First-principles data

At the PBEsol on r2SCAN geometries level, one Sc interstitial in FSG (SiOF) with 7% F (εF = Eg/2, referenced to the VBM) (remark: not checked against measurements; the glass is a bond-switching model) shows a lowest-energy charge state of 1 e.
According to r2SCAN ΔSCF on r2SCAN+rVV10 geometries, a surface Hf atom (bonded to 3 O and 4 F, and to F of the adsorbate; 2.1 Å below the adsorbate-free surface's top heavy atom) beside intact adsorbed HF on fluorinated monoclinic HfO2(-111), with 18.3 F per nm² (coverage 0.76 per nm²) (remark: its lab check passed, but had no case like this; the surface is metastable, as it has a lower form; its calibration, in a metal, may not carry over; a bond of the surface opens; less sure for a transition metal in a compound) has a binding energy Eb of the hafnium 4f7/2 level with respect to the vacuum level of the surface without adsorbates (calibrated to one measured line) of 24.90 eV.
According to PBEsol, the band of the bend of CH bonded to two C and Co (mixed with the skeletal bend at CH bonded to two C and Co; the 6th highest in wavenumber of 6 such; 5 modes per cell) at the reacting site after the step CoCp(CO)2 → Co(C5H5)(CO)* + CO* on bare rhodium (111) substrate (in-plane cell area of 1.0 nm²) (remark: not checked against measurements; the product may have lower forms) has an IR intensity per cell with the field normal to the surface of 28 km/mol.
At the BEEF-vdW on rescaled rev-vdW-DF2 geometries level, Nb in place of one Ru atom in the top plane of the Ru(10-10) surface (remark: the same calculation in rev-vdW-DF2 missed its lab check on pure metals) shows a substitution energy of Nb for Ru relative to bulk Nb and bulk Ru of -0.97 eV and an energy change on moving the impurity to this site from an equivalent site 4.6 Å below the surface of -0.34 eV.
According to detailed balance with unit sticking on rev-vdW-DF2, AlCl on Al/Cu-terminated η2-CuAl(001) (axis setting b < c < a) (remark: this method missed its lab check on binding energies) has a log10 k_des (s⁻¹) at 200 °C of -3.4, a log10 k_des (s⁻¹) at 300 °C of 0.0 and a log10 k_des (s⁻¹) at 400 °C of 2.3.
At the r2SCAN on PBEsol geometries level, F randomly substituted for Ni in trigonal Al₃Ni₂ in P3̄m1 (15% of Ni sites, equivalent to 6.0 per 100 total lattice sites) (remark: many defects may have changed form on relaxing) shows an approximate relative contribution of aluminum to the PDOS at EF of 19 %, an approximate relative contribution of nickel to the PDOS at EF of 80 % and an approximate relative contribution of fluorine to the PDOS at EF of 1 %.
At the RPBE//r2SCAN+rVV10 level, the etch step (*O)3SiCl + HCl(g) + H2O(g) → (*O)2SiCl2 + *OH + H2O(g) (HCl breaking the Si-O back bond, with H2O as the proton's relay) on α-cristobalite SiO2(101) with 4.9 Cl per nm² (1.63 nm² cell) (remark: not checked against measurements) shows an E_coads (both molecules before reaction, negative when bound) of 0.01 eV, an overall reaction energy (isolated reactants to isolated products) of 1.99 eV, an overall reaction energy at the best site identified (reactants and products both separated) of 0.73 eV and an adsorbed product complex energy with respect to the isolated reactants of 2.03 eV.
According to r2SCAN+rVV10 with HSE06 band edges, Ti in an interstitial position (Tiᵢ) in rock salt lead monoselenide (remark: a lower state may be missing; spin-orbit coupling matters here, and is left out; less sure for a partly filled d or f shell; a charge may not be stable; this method missed its lab check) has an E(3+/4+) - E_VBM of 0.54 eV, an E_CBM - E(3+/4+) of 0.18 eV, an E(2+/3+) - E_VBM of 0.71 eV and an E_CBM - E(2+/3+) of 0.01 eV.